Calculated properties

formula & symmetry & theory & real part of the dielectric function at 633 nm & imaginary permittivity ε″ at 633 nm \\
\hline
SmNi2Ge2 & I4/mmm & r²SCAN & 0.73 & 9.1 \\